Compound  Space group  System  Method  Result
Ge1 Ru6 Si5  Pmmm  Ag dopant on a Ru site (AgRu) (14-fold site), 1 in 12  r2SCAN  a 2.944 angstrom; unit cell dimension b 5.902 angstrom; c 8.877 angstrom; average distance from the dopant site to its 14 nearest neighbors 2.776 angstrom; relative change in volume per atom 2.288 %
Ge1 Nb9 Pd26  I4/mmm  -  r2SCAN  a 11.70 angstrom; c 8.039 angstrom